Calculated properties

r2SCAN predicts that a (100)-oriented surface of ullmannite-type IrSbSe (top layer SbSe, then 2 Ir, from the bulk band edges) has an electron affinity of 4.08 eV.
HSE06 predicts that the (100) surface of Bi2Ti4O11 (C2/c) (ending in half a plane of BiO over half a plane of O, half a plane of O, half a plane of BiO and Ti, from the bulk band edges) has an electron affinity of 3.40 eV.
r2SCAN gives a (110)-oriented surface of monoclinic InNbO<sub>4</sub> (indium orthoniobate) (C2/m) (top layer O, then O and In, from the bulk band edges) an electron affinity of 3.35 eV.
HSE06 gives a (100)-oriented surface of orthorhombic MnFeP<sub>2</sub>O<sub>8</sub> (Pmn2<sub>1</sub>) (top layer 2 O, then MnFeP<sub>2</sub>O<sub>4</sub>, from the bulk band edges) an electron affinity of 6.11 eV.
HSE06 gives a (01-1)-oriented surface of triclinic C<sub>14</sub>H<sub>6</sub>K<sub>2</sub>O<sub>18</sub>Tb<sub>2</sub> (P-1) (top layer H (out of HO), then a half layer of H, K, O, O (out of HO) and H, from the bulk band edges) (remark: 4f levels left out) an electron affinity of 2.13 eV.
r2SCAN gives the (100) surface of Sr2HfGeO6 (P4/mmm) (ending in HfGeO4 over Sr2O2, from the bulk band edges) an electron affinity of 3.51 eV.
r2SCAN+rVV10 predicts that a (10-10)-oriented surface of trigonal Ba<sub>3</sub>P<sub>2</sub>S<sub>8</sub> (barium tetrathiophosphate) (P-3m1) (top layer a half layer of Ba, then 2 S, from the bulk band edges) has an electron affinity of 2.92 eV.
HSE06 predicts that a (110)-oriented surface of orthorhombic Bi<sub>2</sub>GeO<sub>5</sub> (Cmc2<sub>1</sub>) (top layer Bi, then O and O, from the bulk band edges) has an electron affinity of 1.88 eV.
r2SCAN+rVV10 predicts that the (001) surface of C2H3KS3 (P21/c) (ending in H over S, from the bulk band edges) has an electron affinity of 2.82 eV.
HSE06 gives BaCaV2O7(001) (Pnma, #62) (terminated by O over O and O, from the bulk band edges) an electron affinity of 3.64 eV.
r2SCAN predicts that a (010)-oriented surface of orthorhombic AlInCaS<sub>4</sub> (Cmcm) (top layer 2 S, then InAl, from the bulk band edges) has an electron affinity of 5.10 eV.
r2SCAN+rVV10 predicts that a (001)-oriented surface of orthorhombic TaBa<sub>3</sub>As<sub>3</sub>O (Pnma) (top layer Ba<sub>3</sub>As, then 2 As, from the bulk band edges) has an electron affinity of 2.08 eV.
HSE06 gives a (22-1)-oriented surface of alpha-KHoW (top layer O, then KWO, from the bulk band edges) (remark: 4f levels left out) an electron affinity of 2.78 eV.
HSE06 predicts that a (011)-oriented surface of orthorhombic ThSe<sub>2</sub> (thorium(IV) selenide) (Pnma) (top layer Se, then Se and Th, from the bulk band edges) has an electron affinity of 4.51 eV.
HSE06 gives a (11-20)-oriented surface of rhombohedral AlCdSbSe (R3m) (top layer AlCdSbSe, then AlCdSbSe, from the bulk band edges) an electron affinity of 4.13 eV.
r2SCAN gives a (110)-oriented surface of tetragonal Cu<sub>2</sub>SrO<sub>4</sub> (I4<sub>1</sub>/a) (top layer a half layer of Sr, then O, from the bulk band edges) an electron affinity of 4.47 eV.